First-principles data

S incorporated on the N sublattice (next to 3 Al and 1 Ga) in Ga2AlN3 (gallium aluminum nitride) (space group P3m1, No. 156) (substituted fraction x = 1/12) was studied in r²SCAN (remark: doubtful: it includes the strain energy of another functional's geometry), where its ΔE_sub equals 2.75 eV.